DFT results

| compound | symmetry | system | method | remark | result |
|---|---|---|---|---|---|
| chalcopyrite CuBSe2 | I-42d, tetragonal | - | PBEsol | - | theoretical VBM–CBM gap 1.4 eV |
| VS3 | Cmcm, orthorhombic | on the lattice of NbS3 | rVV10 | - | density of states within about 0.2 eV of the Fermi energy 0.370 states/eV per atom; spin polarization ratio near the Fermi energy 98.26 %; largest atomic spin magnetic moment 1.045 Bohr magnetons |
| MgAgP | P4/nmm, tetragonal | - | PBEsol | - | lowest optical-branch frequency at the BZ center (negative for an imaginary mode) 64.79 cm^-1 |
| MgZn3S2Se2 | Cmm2 | - | r²SCAN | - | electron effective mass 0.18 m_0 |
| K5PdAgO2 | P4/mmm, tetragonal | +1% uniaxial strain along [001] | M06-2X | doubtful | theoretical VBM–CBM gap 3.0 eV |
| Cd3Zn2STe4 | Cm, monoclinic | at 2 GPa | HSE06 | - | volume 29 Å^3/atom |
| Mg6SeS2Te3 | P31m, trigonal | +1% biaxial strain in the (0001) plane, other dimensions held | PBEsol | doubtful | hole eff. mass (directional harmonic avg.) 0.471 m_0 |
| FeCoGa | I4mm | - | WC | - | net magnetic moment μ 1.1 μB/atom |